DFT results

Compound	Space group	System	Theory	Volume [Å³/atom]
Ni3Pt5Si4 (nickel platinum silicide)	I-42m	I-42m chemical order, 42% hetero-pairs	PBEsol	14.1
neon	Im-3m	-	PET-MAD-S 1.6+D3(BJ) (machine-learned potential)	17.0